Simulation summary

r²SCAN predicts that Ba2ZrTiO6 (No. 123) has a hole mass (harmonic mean over directions) of 1.290 m_e. DFT-LDA predicts that HFeO2 (P-1) (at 6 GPa) has a hole mass (harmonic mean over directions) of 1.366 m_e and a largest spin moment on one atom of 3.784 μB. Experiment gives HFeO2 (α (goethite), Pnma) at ambient pressure an ordered moment of 4 μB (for Fe). DFT-LDA gives Sc2InN3 (No. 71) (-3% strain along [010], no Poisson relaxation) a hole mass (harmonic mean over directions) of 0.489 m_e. GLLB-SC predicts that SiC3 (No. 44) has a hole mass (harmonic mean over directions) of 0.376 m_e. DFT-LDA predicts that Al2TeSe (R3m) has a hole mass (harmonic mean over directions) of 0.306 m_e. GGA-PBEsol gives cubic AlLaO3 (Pm-3m) (remark: doubtful) a hole mass (harmonic mean over directions) of 0.883 m_e. GGA-PBEsol gives Ga4Al3As7 (R3m) (R3m order with 14% unlike pairs) a hole mass (harmonic mean over directions) of 0.138 m_e. r2SCAN+D4 gives B8 BaO (remark: doubtful) a hole mass (harmonic mean over directions) of 0.956 m_e. GGA-PBE gives HfSiC2 (No. 160) (remark: doubtful) a hole mass (harmonic mean over directions) of 1.318 m_e. GGA-PBE gives LiReO4 (No. 227) a hole mass (harmonic mean over directions) of 2.904 m_e, a shear modulus (Hill average) of 10.48 GPa, a Young's modulus (Hill average) of 28.52 GPa, a Poisson's ratio (Hill average) of 0.361 and a longitudinal speed of sound in a polycrystal of 3.107 km/s. GGA-PBEsol predicts that InGa2Al3P6 (No. 8) ([001] axis strained uniaxially by +0.8%) has a hole mass (harmonic mean over directions) of 0.276 m_e, an energy relative to the unstrained cell of 0.332 meV/atom and a uniaxial stress, positive in tension of 0.667 GPa. r²SCAN gives MgZn3O4 (No. 156) ((0001) plane strained biaxially by -3%) a hole mass (harmonic mean over directions) of 0.920 m_e. DFT-LDA predicts that zincblende BP has a hole mass (harmonic mean over directions) of 0.280 m_e. GGA-PBEsol predicts that Hf3TiO8 (No. 21) (remark: doubtful) has a hole mass (harmonic mean over directions) of 2.831 m_e. WC predicts that a 2D slab of WMo3SSe7 has a hole mass (harmonic mean over directions) of 0.547 m_e. LAK gives AlIn3O6 (No. 146) a hole mass (harmonic mean over directions) of 2.857 m_e. revPBE+D3(BJ) gives SrGa2As2 (No. 14) ((001) plane strained biaxially by -1%) a hole mass (harmonic mean over directions) of 0.559 m_e. r²SCAN gives LaPb2TaO6 (No. 12) ((001) plane strained biaxially by -1.2%) a hole mass (harmonic mean over directions) of 0.894 m_e, an energy relative to the unstrained cell of 2.395 meV/atom and a mean in-plane stress, positive in tension of -2.002 GPa. GLLB-SC gives SnO2 (No. 227) (at 1.5 GPa) (remark: doubtful) a hole mass (harmonic mean over directions) of 4.085 m_e. rSCAN gives MgZnZr2O6 (Cm) (remark: doubtful) a hole mass (harmonic mean over directions) of 4.636 m_e. r²SCAN gives LaLuAl2O6 (No. 155) a hole mass (harmonic mean over directions) of 0.970 m_e. DFT-LDA predicts that TiO2 (No. 227) (remark: doubtful) has a hole mass (harmonic mean over directions) of 1.233 m_e. When TiO2 (anatase, I41/amd) is measured, the hole mass is 0.8 m_e. LAK gives Sn4Si4Te9S3 (No. 1) a hole mass (harmonic mean over directions) of 0.731 m_e. WC gives cubic CdF2 ([110] axis strained uniaxially by -1.5%) (remark: doubtful) a hole mass (harmonic mean over directions) of 2.744 m_e. GGA-PBEsol gives a 2D slab of Al4TeSe2S (+4% in-plane uniaxial strain perpendicular to the shortest lattice vector, other dimensions fixed) a hole mass (harmonic mean over directions) of 0.238 m_e, an energy relative to the unstrained cell of 9.932 meV/atom and a uniaxial stress, positive in tension of 2.590 N/m. r²SCAN gives NaCuH2O2 (No. 5) a hole mass (harmonic mean over directions) of 2.466 m_e. GGA-PBE predicts that B4N3P (No. 8) (+1.2% [010]/[100] shear strain) has a hole mass (harmonic mean over directions) of 0.357 m_e, an energy relative to the unstrained cell of 0.755 meV/atom and a shear stress of 2.713 GPa. GGA-PBE predicts that zinc-blende InP (F-43m) has a hole mass (harmonic mean over directions) of 0.133 m_e. Measurements on it find a hole mass of 0.64 m_e (weighted average). r²SCAN gives ScIn2BN4 (No. 12) (remark: doubtful) a hole mass (harmonic mean over directions) of 0.685 m_e. GGA-PBE predicts that LaYTa2O8 (No. 3) ([010] axis strained uniaxially by +1%) has a hole mass (harmonic mean over directions) of 2.387 m_e. GGA-PBE gives CdZnSnO4 (No. 51) ((001) plane strained biaxially by -1.6%) (remark: doubtful) a hole mass (harmonic mean over directions) of 3.008 m_e. r²SCAN predicts that SnSiO4 (I-4) (remark: doubtful) has a hole mass (harmonic mean over directions) of 4.558 m_e.